Calculated properties

## Mo3Si4Ge2 (C2, no. 5)
HSE06 results
remark: doubtful: it includes the strain energy of another functional's geometry
E_mix (ref. MoSi2 and MoGe2, both P6222): 25.26 meV per atom